PtNiAl2 (Pmn21) by rSCAN -> DOS near EF (about ±0.2 eV) 0.328 states/eV per atom